| formula | symmetry | functional | energy of mixing from Cs2HgS2 and Cs2HgTe2 in the Pbam structure [meV/atom] |
|---|---|---|---|
| monoclinic Cs4Hg2Te3S | Pm | DFT (PBEsol) | 8.519 |